Calculated properties

Crystal; Symmetry; Case; Functional; Remark; Energy of substitution [eV]
monoclinic Ga8TeSe3S4; No. 6; S-site Br (site 1 of 4), 1/8 substitution; PET-OMat-S+D3(BJ) (machine-learned potential); -; 0.6
orthorhombic BeZnS2; No. 33; Zn-site Sb, 1/8 substitution; DFT (PBEsol); -; 3.7
monoclinic CdHg4Zn3Te8; No. 8; Hg-site Au (site 1 of 4), 1/12 substitution; r2SCAN+rVV10; doubtful: it includes the strain energy of another functional's geometry; 0.6
monoclinic Mg4CuIn; No. 15; Mg-site Sn (13-fold site), 1/16 substitution; DFT (r2SCAN); -; 0.3
cubic W6IrCo; No. 200; Ir-site In, 1/4 substitution; MACE-MPA-0 (machine-learned potential); -; 2.1
TiPt2Se3Te3; P3m1; Sb substituting for Te (site 1 of 3), 1 in 12; rVV10; -; 0.1
tetragonal La2PdZnAs2O2; No. 115; As-site S, 1/8 substitution; hybrid DFT (HSE06); -; -1.3
NbMo3Se8; P-6m2; S substituting for Se (site 2 of 4), 1 in 24; DFT-LDA; doubtful: it includes the strain energy of another functional's geometry; -0.5
cubic ErNi4Cd; No. 216; Ni-site Pd, 1/16 substitution; PET-OMat-S (machine-learned potential); -; -0.4
A15 Nb3Ge; -; Nb-site Sn, 1/24 substitution; DFT-LDA; doubtful: it includes the strain energy of another functional's geometry; 0.2
cubic SrPt4Ge12; No. 204; Ge-site Al, 1/24 substitution; r2SCAN+SOC; doubtful: it includes the strain energy of another functional's geometry; 0.0
hexagonal Ti2Sn; No. 194; Ti-site Hf (14-fold site), 1/24 substitution; r2SCAN+SOC; doubtful: it includes the strain energy of another functional's geometry; 0.0
zincblende BP; No. 216; P-site Br, 1/27 substitution; DFT (r2SCAN); -; 5.6
Ti2GaC MAX phase; -; Ga-site Sb, 1/8 substitution; DFT (r2SCAN); -; -0.4
monoclinic TiAu9; No. 12; Au-site Pd (site 2 of 5), 1/27 substitution; MACE-MPA-0 (machine-learned potential); -; -0.5
RhPtCu6; P4/mmm; Pd substituting for Rh, 1 in 4; PET-OMat-S (machine-learned potential); -; -0.6
trigonal Hf2ZrTi3N6; No. 156; Hf-site vanadium (site 2 of 2), 1/8 substitution; optPBE-vdW; doubtful: it includes the strain energy of another functional's geometry; 1.5
tetragonal YPt2Cu; No. 123; Pt-site Fe, 1/16 substitution; SevenNet-l3i5 (machine-learned potential); -; 2.2
trigonal Al6P2As3Sb; No. 156; As-site Sn (site 3 of 3), 1/9 substitution; DFT (r2SCAN); -; 2.5
TaSe2; -; Ta-site Sb in a sheet, 1/12 substitution; hybrid DFT (HSE06); doubtful: it includes the strain energy of another functional's geometry; 2.6
orthorhombic CaMgGe; No. 62; Ge-site As, 1/8 substitution; DFT-LDA; doubtful: it includes the strain energy of another functional's geometry; -0.7
triclinic Ti3Nb2Ru5; No. 2; Nb-site Zr, 1/6 substitution; DFT (PBEsol); -; -0.7
tetragonal Hg2SeTe; No. 115; Se-site Sb, 1/8 substitution; DFT (r2SCAN); -; 1.1
monoclinic InGa3N2Sb2; No. 5; In-site Zn, 1/4 substitution; DFT-LDA; -; 0.2
tetragonal Nb4BSi; No. 124; Nb-site W, 1/16 substitution; hybrid DFT (HSE06); doubtful: the cells may differ in a second way, such as a distortion that only some of them made, so their differences needn't come from the stated change; 0.5
AlB2-type TiB2; -; Ti-site Sn, 1/8 substitution; PET-OMat-S (machine-learned potential); -; 7.3
cubic NiZnAs; No. 216; Zn-site Mg, 1/8 substitution; MACE-MPA-0 (machine-learned potential); -; -0.5
NaCl-type CdSe; -; Cd-site Zr, 1/27 substitution; PET-OMat-S (machine-learned potential); -; -2.1
triclinic Ag17Cu3; No. 1; Ag-site Cd (site 13 of 17), 1/34 substitution; PET-OMat-S (machine-learned potential); -; -0.3
trigonal Sn5Ge5Si2; No. 156; Ge-site P (site 1 of 5), 1/15 substitution; DFT (r2SCAN); doubtful; 0.3
tetragonal Mg2AgGeTe4; No. 121; Ge-site Ga, 1/5 substitution; hybrid DFT (HSE06); -; -1.6
monoclinic In6P3AsSb2; No. 6; P-site N (site 2 of 3), 1/6 substitution; hybrid DFT (HSE06); doubtful: it includes the strain energy of another functional's geometry; 2.3